Relaxed structures from a DFT study of As on Si's site at the Si core of the basal 90° Shockley partial in SiC (P63mc)

They can include metastable forms and reference structures, such as a clean host or a free molecule. Learned potentials proposed many of the starting structures, and made any amorphous part.

The defect in the dipole's cell (AsC448Si447, net moment 1 μB), relaxed in r2SCAN:
896
Lattice="19.5304 -20.1947 -1.4829 17.7455 20.1947 1.5496 0 0 12.3107" pbc="T T T"
C 7.013 -2.98 -0.084
Si 5.335 -2.253 -0.103
C 19.107 -17.97 -0.027
Si 20.905 -17.345 -0.031
C 20.986 -15.45 -0.008
C 15.691 -15.425 -0.005
Si 17.465 -14.801 -0.003
Si 22.778 -14.826 -0.003
C 17.5 -12.908 0.016
C 22.816 -12.92 0.023
Si 15.737 -12.277 0.018
Si 21.042 -12.286 0.022
Si 26.389 -12.312 0.045
C 10.428 -10.417 0.026
C 15.736 -10.397 0.035
C 21.052 -10.39 0.039
Si 13.963 -9.78 0.035
Si 19.272 -9.76 0.041
Si 24.619 -9.746 0.047
C 8.648 -7.953 0.005
Si 10.42 -7.358 0.038
C 31.814 -5.315 0.032
Si 6.936 -4.853 -0.033
Si 28.178 -4.569 0.04
C 33.738 -2.81 0.002
C 28.164 -2.587 0.016
Si 31.968 -2.149 -0.007
C 26.399 -10.394 0.05
C 13.94 -7.901 0.052
C 19.249 -7.863 0.059
C 24.615 -7.828 0.06
C 29.973 -7.821 0.052
Si 15.695 -7.259 0.06
Si 21.021 -7.23 0.062
Si 26.399 -7.175 0.061
C 10.412 -5.509 0.062
C 15.643 -5.375 0.083
C 20.966 -5.338 0.08
C 26.382 -5.253 0.072
Si 12.138 -4.819 0.084
Si 17.39 -4.727 0.086
Si 22.735 -4.692 0.084
C 12.083 -2.934 0.13
C 17.274 -2.835 0.107
C 22.614 -2.799 0.107
Si 15.479 -2.218 0.12
Si 20.785 -2.186 0.105
Si 26.203 -2.09 0.097
C 15.251 -0.333 0.147
C 20.56 -0.302 0.119
Si 18.758 0.323 0.117
Si 23.976 0.371 0.142
Si 10.32 -2.407 0.155
C 25.721 -0.246 0.171
Si 13.424 0.279 0.195
C 9.896 -0.574 0.451
C 8.31 -0.558 1.1
C 4.44 -2.876 1.448
Si 7.891 -2.391 1.441
C 2.935 -0.318 1.415
C 29.626 -0.182 1.407
Si 4.762 0.293 1.367
C 4.94 2.185 1.431
Si 6.779 2.769 1.438
Si 18.251 -17.332 1.515
C 23.659 -15.47 1.532
C 18.332 -15.44 1.533
Si 14.836 -14.777 1.538
Si 20.113 -14.811 1.535
Si 7.767 -7.351 1.538
C 7.78 -5.495 1.521
C 31.001 -2.757 1.544
Si 2.716 -2.214 1.453
Si 34.675 -2.185 1.534
Si 29.21 -2.041 1.53
C 34.888 -0.292 1.504
Si 36.69 0.333 1.509
Si 31.419 0.384 1.475
C 31.59 2.275 1.52
Si 33.364 2.881 1.526
Si 28.178 3.024 1.536
C 6.821 4.678 1.494
Si 29.951 5.45 1.55
Si 10.43 10.441 1.543
C 15.801 12.31 1.532
C 21.1 12.283 1.534
Si 17.586 12.932 1.528
Si 22.872 12.886 1.535
Si 12.243 12.977 1.53
C 17.647 14.824 1.508
C 22.91 14.763 1.511
Si 14.101 15.486 1.508
Si 19.437 15.452 1.502
C 19.558 17.349 1.472
Si 17.815 17.996 1.475
C 14.858 -12.894 1.555
C 20.152 -12.912 1.556
C 25.489 -12.943 1.576
Si 13.092 -12.272 1.557
Si 18.384 -12.282 1.558
Si 23.713 -12.293 1.567
C 13.088 -10.406 1.57
C 18.388 -10.394 1.576
C 23.725 -10.387 1.582
Si 11.313 -9.808 1.568
Si 16.613 -9.765 1.578
Si 21.942 -9.753 1.582
Si 27.292 -9.744 1.592
C 11.301 -7.946 1.577
C 16.587 -7.875 1.596
C 21.927 -7.849 1.598
C 27.296 -7.815 1.598
Si 13.053 -7.298 1.593
Si 18.351 -7.243 1.6
Si 23.706 -7.208 1.602
Si 29.08 -7.167 1.59
C 13.018 -5.425 1.619
C 18.293 -5.355 1.621
C 23.664 -5.308 1.618
C 29.093 -5.23 1.58
Si 9.542 -4.918 1.602
Si 14.751 -4.752 1.626
Si 20.051 -4.713 1.624
Si 30.927 -4.657 1.569
Si 25.444 -4.645 1.62
C 19.93 -2.82 1.643
C 25.347 -2.744 1.647
Si 18.121 -2.201 1.647
Si 23.477 -2.154 1.649
C 10.509 2.086 1.647
C 15.934 2.202 1.645
C 21.241 2.23 1.633
C 26.424 2.415 1.62
Si 12.302 2.77 1.645
Si 17.696 2.838 1.633
Si 22.978 2.879 1.629
C 12.236 4.674 1.602
C 17.612 4.727 1.606
C 22.918 4.761 1.603
C 28.179 4.868 1.554
Si 8.627 5.289 1.56
Si 14.019 5.333 1.6
Si 19.377 5.365 1.601
Si 24.661 5.429 1.592
C 8.637 7.222 1.554
C 13.991 7.241 1.577
C 19.338 7.258 1.58
C 24.642 7.299 1.577
C 29.954 7.318 1.565
Si 12.204 7.866 1.568
Si 17.558 7.88 1.576
Si 22.868 7.893 1.576
Si 28.18 7.92 1.567
C 12.206 9.78 1.55
C 17.551 9.771 1.556
C 22.856 9.765 1.561
Si 15.777 10.408 1.551
Si 21.089 10.396 1.555
Si 26.397 10.379 1.566
C 9.558 -3.087 1.666
C 14.649 -2.859 1.657
Si 12.866 -2.26 1.679
C 17.912 -0.316 1.66
C 23.191 -0.278 1.688
Si 16.101 0.309 1.676
Si 21.398 0.338 1.663
As 26.686 0.49 1.731
C 12.575 -0.377 1.761
Si 10.704 0.186 1.891
Si 7.493 0.207 2.748
C 5.622 -0.359 2.877
Si 20.906 -17.345 3.047
Si 6.935 -4.853 3.045
C 7.012 -2.98 2.993
Si 5.335 -2.253 2.975
C 32.264 -0.264 3.015
Si 2.077 0.321 2.963
Si 34.053 0.348 3.042
Si 28.917 0.545 2.969
C 7.686 2.106 2.968
C 2.244 2.214 2.986
Si 4.058 2.827 2.978
Si 5.931 5.334 3.034
C 14.979 14.841 3.049
C 20.291 14.807 3.046
Si 22.072 15.422 3.042
Si 16.781 15.465 3.044
C 16.9 17.363 3.02
C 19.109 -17.969 3.051
C 20.987 -15.45 3.07
C 15.694 -15.423 3.073
Si 17.467 -14.8 3.075
Si 22.778 -14.825 3.075
C 17.501 -12.907 3.094
C 22.816 -12.92 3.1
Si 15.737 -12.276 3.096
Si 21.043 -12.285 3.099
Si 26.389 -12.312 3.123
C 10.428 -10.417 3.103
C 15.736 -10.397 3.113
C 21.052 -10.39 3.117
C 26.4 -10.394 3.128
Si 13.963 -9.779 3.113
Si 19.272 -9.76 3.119
Si 24.62 -9.745 3.125
C 8.648 -7.953 3.083
C 13.94 -7.901 3.13
C 19.249 -7.863 3.136
C 24.616 -7.828 3.138
C 29.974 -7.822 3.129
Si 10.42 -7.358 3.116
Si 15.695 -7.259 3.138
Si 21.021 -7.23 3.14
Si 26.4 -7.174 3.139
C 10.412 -5.508 3.139
C 31.816 -5.317 3.109
Si 28.184 -4.571 3.119
C 33.744 -2.813 3.08
C 28.176 -2.592 3.098
Si 31.978 -2.149 3.072
C 34.213 2.24 3.062
C 29.008 2.395 3.066
Si 9.544 2.694 3.138
Si 30.776 2.943 3.065
C 9.528 4.628 3.117
C 14.934 4.711 3.145
C 20.273 4.738 3.144
C 25.545 4.829 3.131
C 30.814 4.816 3.085
Si 11.32 5.298 3.131
Si 16.707 5.354 3.14
Si 22.028 5.382 3.139
Si 27.301 5.466 3.1
C 11.31 7.222 3.109
C 16.67 7.253 3.118
C 21.995 7.267 3.118
C 27.294 7.326 3.105
Si 9.531 7.868 3.094
Si 14.884 7.874 3.113
Si 20.219 7.883 3.115
Si 25.519 7.911 3.112
C 9.537 9.791 3.083
C 14.882 9.773 3.093
C 20.207 9.767 3.097
C 25.511 9.772 3.106
Si 13.105 10.418 3.087
Si 18.438 10.404 3.091
Si 23.738 10.385 3.098
C 13.128 12.33 3.071
C 18.459 12.299 3.071
C 23.74 12.258 3.079
Si 14.921 12.945 3.067
Si 20.235 12.918 3.069
C 15.643 -5.375 3.161
C 20.966 -5.338 3.158
C 26.385 -5.251 3.15
Si 12.138 -4.819 3.161
Si 17.39 -4.728 3.164
Si 22.736 -4.692 3.163
C 12.083 -2.934 3.208
C 17.274 -2.835 3.185
C 22.617 -2.798 3.186
Si 10.32 -2.407 3.233
Si 15.478 -2.219 3.198
Si 20.788 -2.187 3.184
Si 26.226 -2.087 3.19
C 15.25 -0.334 3.225
C 20.565 -0.304 3.201
Si 18.761 0.323 3.197
Si 24.03 0.372 3.228
C 13.242 2.171 3.196
C 18.6 2.216 3.175
C 23.862 2.26 3.17
Si 15.016 2.819 3.179
Si 20.352 2.852 3.169
Si 25.562 2.969 3.172
C 25.82 -0.229 3.318
Si 13.424 0.279 3.272
C 9.896 -0.574 3.529
C 8.309 -0.558 4.178
Si 4.761 0.293 4.444
C 4.439 -2.876 4.526
Si 7.891 -2.391 4.519
Si 2.716 -2.214 4.531
C 2.934 -0.318 4.493
C 29.705 -0.202 4.484
C 4.94 2.185 4.509
Si 6.779 2.769 4.516
C 19.558 17.349 4.549
C 18.013 19.892 4.529
Si 18.251 -17.332 4.594
C 23.659 -15.47 4.61
C 18.332 -15.44 4.611
Si 14.836 -14.776 4.615
Si 20.113 -14.811 4.613
C 14.858 -12.894 4.632
C 20.153 -12.912 4.634
Si 13.092 -12.272 4.634
Si 18.384 -12.282 4.636
Si 23.713 -12.293 4.645
C 13.088 -10.406 4.648
Si 11.313 -9.807 4.646
Si 7.767 -7.351 4.616
C 7.78 -5.495 4.599
Si 30.932 -4.661 4.647
C 31.013 -2.764 4.622
Si 34.678 -2.186 4.613
Si 29.228 -2.05 4.607
C 34.894 -0.292 4.586
Si 36.693 0.333 4.589
Si 31.463 0.383 4.555
C 31.598 2.276 4.597
Si 33.37 2.884 4.604
Si 28.167 3.025 4.622
C 6.821 4.678 4.572
C 28.18 4.871 4.629
Si 8.627 5.289 4.638
Si 29.95 5.452 4.628
C 8.637 7.222 4.632
C 29.955 7.32 4.643
Si 12.204 7.866 4.646
Si 28.18 7.921 4.645
C 12.207 9.78 4.628
C 17.551 9.771 4.634
C 22.856 9.765 4.639
Si 10.43 10.441 4.621
Si 15.777 10.408 4.628
Si 21.089 10.396 4.632
Si 26.397 10.379 4.644
C 15.801 12.31 4.609
C 21.1 12.283 4.612
Si 17.586 12.931 4.606
Si 22.872 12.887 4.613
Si 12.244 12.976 4.607
C 17.647 14.824 4.586
C 22.909 14.763 4.589
Si 14.104 15.485 4.585
Si 19.437 15.452 4.58
Si 17.815 17.996 4.553
C 25.489 -12.943 4.654
C 18.388 -10.393 4.654
C 23.726 -10.387 4.66
Si 16.613 -9.765 4.655
Si 21.942 -9.753 4.66
Si 27.292 -9.744 4.67
C 11.301 -7.946 4.655
C 16.587 -7.875 4.674
C 21.928 -7.849 4.676
C 27.297 -7.815 4.675
Si 13.053 -7.299 4.671
Si 18.351 -7.243 4.678
Si 23.707 -7.208 4.68
Si 29.081 -7.168 4.668
C 13.018 -5.425 4.696
C 18.293 -5.355 4.698
C 23.665 -5.308 4.696
C 29.097 -5.233 4.658
Si 9.542 -4.918 4.679
Si 14.75 -4.752 4.704
Si 20.051 -4.714 4.701
Si 25.446 -4.643 4.699
C 9.557 -3.087 4.743
C 14.649 -2.86 4.734
C 19.93 -2.821 4.72
C 25.351 -2.742 4.727
Si 18.121 -2.201 4.724
Si 23.484 -2.155 4.726
C 17.913 -0.316 4.737
Si 21.414 0.338 4.739
C 10.509 2.086 4.725
C 15.934 2.202 4.723
C 21.246 2.229 4.71
C 26.435 2.388 4.7
Si 12.302 2.77 4.723
Si 17.697 2.838 4.71
Si 22.984 2.875 4.709
C 12.236 4.674 4.68
C 17.612 4.727 4.683
C 22.92 4.759 4.68
Si 14.019 5.333 4.678
Si 19.377 5.365 4.678
Si 24.663 5.429 4.671
C 13.991 7.241 4.654
C 19.338 7.258 4.657
C 24.643 7.299 4.654
Si 17.558 7.88 4.653
Si 22.868 7.893 4.654
Si 12.866 -2.26 4.756
C 12.574 -0.377 4.838
C 23.218 -0.279 4.763
Si 16.101 0.309 4.754
Si 26.673 0.539 4.885
Si 10.703 0.186 4.968
Si 7.493 0.207 5.825
Si 28.857 0.545 5.947
C 5.621 -0.359 5.955
Si 2.078 0.322 6.042
C 7.686 2.106 6.045
C 19.108 -17.969 6.13
Si 20.905 -17.345 6.126
C 20.986 -15.45 6.148
C 15.692 -15.424 6.15
Si 6.935 -4.853 6.123
C 7.012 -2.98 6.071
Si 5.335 -2.253 6.053
C 32.272 -0.265 6.102
Si 34.057 0.348 6.126
C 2.245 2.214 6.064
C 34.214 2.24 6.141
C 29.015 2.399 6.138
Si 4.058 2.827 6.056
Si 30.774 2.944 6.141
Si 5.931 5.334 6.112
C 13.128 12.329 6.149
C 18.459 12.299 6.148
Si 14.922 12.944 6.145
Si 20.235 12.918 6.146
C 14.979 14.84 6.127
C 20.291 14.807 6.124
Si 22.072 15.422 6.119
Si 16.782 15.465 6.122
C 16.902 17.362 6.098
Si 17.465 -14.801 6.153
Si 22.778 -14.826 6.153
C 17.5 -12.908 6.172
C 22.816 -12.92 6.178
Si 15.737 -12.276 6.174
Si 21.043 -12.285 6.177
Si 26.39 -12.312 6.2
C 10.428 -10.417 6.181
C 15.736 -10.397 6.191
C 21.052 -10.39 6.195
C 26.4 -10.394 6.205
Si 13.963 -9.78 6.191
Si 19.272 -9.76 6.196
Si 24.62 -9.746 6.202
C 8.648 -7.953 6.161
C 13.94 -7.901 6.207
C 19.249 -7.863 6.214
C 24.616 -7.828 6.215
C 29.974 -7.822 6.208
Si 10.42 -7.358 6.193
Si 15.695 -7.259 6.215
Si 21.021 -7.23 6.218
Si 26.4 -7.175 6.217
C 10.412 -5.509 6.217
C 15.642 -5.376 6.238
C 20.966 -5.339 6.236
C 26.385 -5.253 6.228
C 31.817 -5.317 6.189
Si 12.138 -4.819 6.239
Si 17.39 -4.728 6.241
Si 22.736 -4.692 6.24
Si 28.183 -4.571 6.195
C 33.746 -2.814 6.159
C 28.177 -2.597 6.169
Si 31.981 -2.15 6.151
Si 9.544 2.694 6.216
Si 20.353 2.851 6.245
Si 25.572 2.963 6.239
C 9.528 4.628 6.195
C 14.933 4.711 6.223
C 20.273 4.737 6.221
C 25.546 4.828 6.209
C 30.816 4.818 6.161
Si 11.32 5.298 6.209
Si 16.707 5.354 6.217
Si 22.029 5.381 6.215
Si 27.3 5.466 6.176
C 11.31 7.222 6.187
C 16.67 7.253 6.195
C 21.995 7.267 6.196
C 27.294 7.326 6.182
Si 9.531 7.868 6.171
Si 14.884 7.874 6.19
Si 20.219 7.883 6.193
Si 25.519 7.911 6.19
C 9.537 9.791 6.16
C 14.882 9.773 6.17
C 20.207 9.767 6.174
C 25.511 9.772 6.183
Si 13.105 10.418 6.165
Si 18.438 10.404 6.169
Si 23.738 10.385 6.175
C 23.739 12.258 6.157
C 12.083 -2.934 6.286
C 17.273 -2.836 6.262
C 22.617 -2.799 6.261
Si 10.32 -2.407 6.311
Si 15.478 -2.219 6.275
Si 20.789 -2.187 6.26
Si 26.228 -2.07 6.267
C 15.249 -0.334 6.301
C 20.57 -0.304 6.273
Si 13.424 0.279 6.35
Si 18.764 0.323 6.272
Si 24.052 0.368 6.312
C 13.242 2.171 6.274
C 18.601 2.215 6.252
C 23.866 2.259 6.25
Si 15.016 2.819 6.256
C 25.851 -0.217 6.39
C 9.896 -0.574 6.607
C 8.31 -0.558 7.256
C 29.642 -0.192 7.52
Si 4.762 0.293 7.522
C 4.44 -2.876 7.604
Si 7.891 -2.391 7.597
Si 2.716 -2.214 7.609
C 2.935 -0.318 7.572
Si 31.426 0.385 7.618
C 4.94 2.185 7.587
Si 6.779 2.769 7.594
C 6.821 4.678 7.649
C 19.559 17.349 7.628
Si 17.816 17.996 7.632
C 18.014 19.892 7.61
Si 18.248 -17.333 7.671
C 23.659 -15.47 7.688
C 18.33 -15.441 7.689
Si 14.834 -14.778 7.692
Si 20.112 -14.812 7.691
C 14.857 -12.895 7.71
C 20.152 -12.912 7.712
C 25.489 -12.943 7.732
Si 13.092 -12.273 7.712
Si 18.384 -12.283 7.714
Si 23.713 -12.293 7.722
C 13.088 -10.407 7.726
C 18.388 -10.394 7.731
C 23.726 -10.388 7.737
Si 11.313 -9.808 7.723
Si 16.613 -9.765 7.733
Si 21.942 -9.754 7.737
Si 27.292 -9.745 7.748
C 11.301 -7.946 7.733
Si 7.767 -7.351 7.693
Si 13.053 -7.299 7.748
Si 29.081 -7.167 7.745
C 7.78 -5.495 7.676
C 29.095 -5.233 7.735
Si 30.928 -4.658 7.724
C 31.005 -2.758 7.698
Si 34.677 -2.185 7.692
Si 29.215 -2.046 7.676
C 34.893 -0.292 7.669
Si 36.692 0.333 7.669
C 31.592 2.275 7.673
Si 33.365 2.882 7.681
Si 28.168 3.019 7.693
C 28.179 4.868 7.705
Si 8.627 5.289 7.716
Si 24.663 5.428 7.746
Si 29.949 5.45 7.704
C 8.637 7.222 7.71
C 13.991 7.241 7.732
C 19.338 7.258 7.734
C 24.642 7.299 7.731
C 29.954 7.319 7.72
Si 12.204 7.866 7.724
Si 17.558 7.88 7.731
Si 22.868 7.893 7.731
Si 28.18 7.92 7.723
C 12.207 9.78 7.706
C 17.551 9.771 7.711
C 22.856 9.765 7.716
Si 10.43 10.441 7.699
Si 15.777 10.408 7.706
Si 21.089 10.396 7.71
Si 26.397 10.379 7.721
C 15.801 12.31 7.687
C 21.1 12.283 7.689
Si 17.586 12.931 7.684
Si 22.872 12.886 7.69
Si 12.244 12.975 7.686
C 17.647 14.824 7.664
C 22.909 14.763 7.667
Si 14.104 15.484 7.664
Si 19.437 15.452 7.658
C 16.587 -7.876 7.751
C 21.927 -7.85 7.754
C 27.297 -7.816 7.753
Si 18.35 -7.243 7.756
Si 23.706 -7.208 7.757
C 13.018 -5.425 7.774
C 18.292 -5.355 7.776
C 23.664 -5.309 7.773
Si 9.542 -4.918 7.757
Si 14.75 -4.752 7.782
Si 20.051 -4.714 7.778
Si 25.445 -4.644 7.774
C 9.558 -3.087 7.821
C 14.649 -2.86 7.812
C 19.929 -2.822 7.796
C 25.349 -2.745 7.8
Si 12.866 -2.26 7.834
Si 18.12 -2.201 7.801
Si 23.483 -2.156 7.802
C 17.911 -0.316 7.811
C 23.212 -0.278 7.838
Si 16.1 0.309 7.829
Si 21.411 0.338 7.813
C 10.509 2.086 7.803
C 15.934 2.202 7.799
C 21.245 2.23 7.787
C 26.432 2.386 7.78
Si 12.302 2.77 7.8
Si 17.696 2.838 7.787
Si 22.984 2.875 7.784
C 12.236 4.674 7.757
C 17.612 4.727 7.76
C 22.919 4.76 7.757
Si 14.019 5.333 7.756
Si 19.377 5.366 7.755
C 12.574 -0.377 7.916
Si 10.704 0.186 8.046
Si 26.628 0.537 7.991
Si 7.493 0.207 8.903
C 5.622 -0.359 9.032
Si 28.828 0.547 9.014
C 7.013 -2.98 9.149
Si 5.335 -2.253 9.13
Si 2.078 0.321 9.12
C 7.686 2.106 9.123
C 2.244 2.213 9.142
Si 4.058 2.827 9.134
C 19.106 -17.97 9.207
Si 20.904 -17.345 9.203
C 20.986 -15.451 9.226
C 15.69 -15.425 9.228
Si 17.464 -14.802 9.231
Si 22.778 -14.826 9.231
C 17.5 -12.908 9.249
C 8.648 -7.953 9.238
Si 6.936 -4.853 9.2
C 33.74 -2.811 9.236
C 28.168 -2.596 9.245
Si 31.971 -2.148 9.227
C 32.241 -0.262 9.172
Si 34.04 0.349 9.2
C 34.209 2.239 9.218
C 29.008 2.395 9.214
Si 30.768 2.941 9.217
C 30.813 4.815 9.238
Si 5.931 5.334 9.19
Si 9.531 7.868 9.249
C 9.537 9.791 9.238
C 14.882 9.773 9.248
Si 13.105 10.418 9.243
Si 18.438 10.404 9.247
C 13.128 12.329 9.228
C 18.459 12.299 9.226
C 23.74 12.258 9.234
Si 14.922 12.945 9.224
Si 20.235 12.918 9.224
C 14.979 14.841 9.206
C 20.291 14.807 9.201
Si 22.072 15.422 9.197
Si 16.782 15.465 9.2
C 16.901 17.362 9.177
C 22.816 -12.92 9.256
Si 15.736 -12.277 9.252
Si 21.042 -12.286 9.255
Si 26.389 -12.312 9.278
C 10.428 -10.418 9.259
C 15.736 -10.397 9.268
C 21.052 -10.39 9.272
C 26.399 -10.394 9.283
Si 13.962 -9.78 9.268
Si 19.272 -9.76 9.274
Si 24.619 -9.746 9.28
C 13.94 -7.901 9.285
C 19.249 -7.864 9.292
C 24.615 -7.829 9.293
C 29.973 -7.822 9.286
Si 10.42 -7.358 9.271
Si 15.695 -7.259 9.293
Si 21.021 -7.231 9.295
Si 26.399 -7.176 9.294
C 10.412 -5.509 9.294
C 15.643 -5.375 9.316
C 20.965 -5.339 9.313
C 26.383 -5.255 9.304
C 31.814 -5.315 9.266
Si 12.138 -4.819 9.317
Si 17.39 -4.728 9.319
Si 22.734 -4.693 9.316
Si 28.18 -4.571 9.272
C 17.274 -2.835 9.34
C 22.613 -2.8 9.336
Si 20.785 -2.187 9.335
Si 26.218 -2.075 9.342
C 20.558 -0.304 9.345
Si 18.758 0.323 9.346
C 18.599 2.216 9.328
C 23.861 2.26 9.328
Si 9.544 2.694 9.294
Si 15.016 2.819 9.334
Si 20.35 2.852 9.321
Si 25.566 2.966 9.313
C 9.528 4.628 9.273
C 14.934 4.711 9.3
C 20.272 4.738 9.298
C 25.544 4.829 9.286
Si 11.32 5.298 9.287
Si 16.707 5.354 9.295
Si 22.028 5.382 9.292
Si 27.3 5.463 9.252
C 11.31 7.222 9.265
C 16.67 7.253 9.273
C 21.995 7.267 9.273
C 27.294 7.324 9.26
Si 14.884 7.874 9.268
Si 20.219 7.883 9.27
Si 25.519 7.911 9.267
C 20.207 9.767 9.252
C 25.511 9.771 9.261
Si 23.738 10.385 9.253
C 12.083 -2.934 9.363
Si 10.32 -2.407 9.388
Si 15.478 -2.219 9.352
C 15.25 -0.333 9.379
Si 13.424 0.279 9.427
Si 24.026 0.367 9.392
C 13.242 2.171 9.351
C 25.814 -0.226 9.476
C 9.896 -0.574 9.684
C 8.31 -0.558 10.333
C 2.936 -0.318 10.649
C 29.608 -0.186 10.608
Si 4.762 0.293 10.6
Si 18.247 -17.333 10.748
C 4.44 -2.876 10.682
Si 7.891 -2.391 10.674
Si 2.717 -2.214 10.686
C 34.883 -0.291 10.742
Si 36.687 0.333 10.745
Si 31.404 0.386 10.697
C 4.94 2.184 10.664
Si 6.779 2.769 10.671
C 6.821 4.678 10.727
C 17.647 14.824 10.742
C 22.91 14.763 10.745
Si 14.102 15.486 10.741
Si 19.437 15.452 10.736
C 19.558 17.349 10.706
Si 17.815 17.996 10.71
C 18.013 19.891 10.688
C 23.659 -15.47 10.765
C 18.33 -15.441 10.766
Si 14.833 -14.779 10.77
Si 20.112 -14.812 10.768
C 14.857 -12.896 10.788
C 20.152 -12.913 10.79
C 25.489 -12.943 10.809
Si 13.091 -12.273 10.789
Si 18.383 -12.283 10.791
Si 23.713 -12.293 10.8
C 13.088 -10.407 10.803
C 18.388 -10.394 10.809
C 23.725 -10.388 10.815
Si 11.313 -9.808 10.801
Si 16.613 -9.765 10.811
Si 21.942 -9.754 10.815
Si 27.292 -9.744 10.825
C 11.301 -7.946 10.81
C 16.587 -7.875 10.829
C 21.927 -7.85 10.831
C 27.296 -7.816 10.831
Si 7.767 -7.351 10.771
Si 13.053 -7.299 10.826
Si 18.351 -7.243 10.833
Si 23.705 -7.21 10.834
Si 29.08 -7.166 10.823
C 7.78 -5.495 10.754
C 29.092 -5.23 10.813
Si 9.542 -4.918 10.835
Si 30.925 -4.656 10.802
Si 25.441 -4.649 10.849
C 30.998 -2.756 10.776
Si 34.672 -2.185 10.769
Si 29.205 -2.043 10.753
C 31.586 2.274 10.751
Si 33.361 2.881 10.759
Si 28.166 3.014 10.771
C 12.236 4.674 10.835
C 17.612 4.727 10.838
C 22.917 4.762 10.834
C 28.178 4.864 10.783
Si 8.627 5.289 10.793
Si 14.019 5.333 10.833
Si 19.377 5.366 10.833
Si 24.661 5.43 10.822
Si 29.948 5.447 10.782
C 8.637 7.222 10.787
C 13.991 7.241 10.81
C 19.338 7.258 10.812
C 24.642 7.299 10.809
C 29.954 7.317 10.798
Si 12.204 7.866 10.802
Si 17.558 7.88 10.809
Si 22.868 7.893 10.809
Si 28.18 7.919 10.8
C 12.206 9.78 10.784
C 17.551 9.771 10.789
C 22.856 9.765 10.794
Si 10.43 10.441 10.777
Si 15.777 10.408 10.784
Si 21.089 10.396 10.788
Si 26.397 10.379 10.799
C 15.801 12.31 10.765
C 21.1 12.283 10.767
Si 17.586 12.932 10.762
Si 22.872 12.886 10.768
Si 12.243 12.977 10.764
C 13.018 -5.425 10.851
C 18.293 -5.355 10.853
C 23.661 -5.311 10.85
Si 14.751 -4.752 10.859
Si 20.051 -4.713 10.856
C 9.558 -3.087 10.899
C 14.65 -2.859 10.89
C 19.929 -2.82 10.875
C 25.338 -2.753 10.872
Si 12.866 -2.26 10.912
Si 18.121 -2.201 10.879
Si 23.471 -2.156 10.877
C 17.912 -0.316 10.89
C 23.174 -0.281 10.906
Si 16.1 0.309 10.908
Si 21.39 0.337 10.886
C 10.509 2.086 10.88
C 15.934 2.202 10.877
C 21.238 2.23 10.864
C 26.426 2.384 10.854
Si 12.302 2.77 10.878
Si 17.696 2.838 10.865
Si 22.976 2.878 10.858
C 12.575 -0.377 10.994
Si 26.6 0.532 11.045
Si 10.704 0.186 11.123
Si 7.493 0.207 11.981
C 5.622 -0.359 12.11
Si 28.8 0.537 12.136
C 32.233 -0.262 12.248
Si 2.077 0.321 12.197
C 7.686 2.106 12.201
C 2.244 2.213 12.219
Si 4.058 2.827 12.211
Si 34.036 0.349 12.276
C 34.207 2.239 12.295
C 29.004 2.391 12.295
Si 30.766 2.937 12.296
C 30.811 4.813 12.317
Si 5.931 5.334 12.267
Si 27.301 5.462 12.33
C 11.31 7.222 12.342
C 27.294 7.323 12.338
Si 9.531 7.868 12.327
Si 14.884 7.874 12.346
Si 20.219 7.883 12.348
Si 25.519 7.911 12.345
C 9.537 9.791 12.316
C 14.882 9.773 12.326
C 20.207 9.767 12.33
C 25.511 9.771 12.339
Si 13.105 10.418 12.32
Si 18.438 10.404 12.324
Si 23.738 10.385 12.331
C 13.128 12.33 12.305
C 18.459 12.299 12.304
C 23.74 12.258 12.312
Si 14.921 12.945 12.301
Si 20.235 12.918 12.302
C 14.978 14.842 12.283
C 20.291 14.807 12.279
Si 22.072 15.422 12.275
Si 16.781 15.466 12.277
C 16.899 17.363 12.254
C 13.243 2.171 12.429
C 18.598 2.216 12.407
C 23.851 2.261 12.403
Si 9.544 2.694 12.371
Si 15.016 2.819 12.412
Si 20.349 2.852 12.4
Si 25.554 2.97 12.379
C 9.528 4.628 12.35
C 14.934 4.711 12.378
C 20.272 4.738 12.376
C 25.543 4.829 12.364
Si 11.32 5.298 12.364
Si 16.708 5.354 12.373
Si 22.027 5.382 12.37
C 16.67 7.253 12.351
C 21.995 7.267 12.351
C 18.012 19.891 13.763
